Simulation summary

Al4Fe5 in I4/mmm, (110) surface
functional: r²SCAN
electron work function: 4.64 eV

AuN12Ta11 in R32, (10-10) surface
functional: r²SCAN
electron work function: 4.22 eV

Ti4CrBi2 in I4/mcm, (110) surface
functional: r²SCAN
electron work function: 4.95 eV

Fe3Sb8Zn in P2/m, (110) surface
functional: r²SCAN
electron work function: 4.66 eV

AsSZr in P4/nmm, (111) surface
functional: r2SCAN+rVV10
electron work function: 3.81 eV

MgPt7 in Fm-3m, (110) surface
functional: r²SCAN
electron work function: 5.03 eV

BFe6Ga2 in P-62m, (10-10) surface
functional: r²SCAN
electron work function: 4.58 eV

Ga2Ni5Zn in Cmmm, (221) surface, spin-paired calculation
functional: r²SCAN
electron work function: 4.87 eV